DFT results

Formula  Space group  Case  Functional  Result
Hg2ZnS3  Cmc21  -  G0W0 with spin-orbit coupling  calculated E_gap 1.25 eV
Sr7CuTa4V4O24  P1  -  r2SCAN+U  cell volume per atom 12.4 A^3/atom
Li₃Ag₉Te₂  P-3  neutral lithium monovacancy (V_Li), Li-rich  DFT (r2SCAN)  defect formation energy 1.62 eV
Pt₂Cu  C2/m  (010) slab  r2SCAN+rVV10  work function Φ 5.03 eV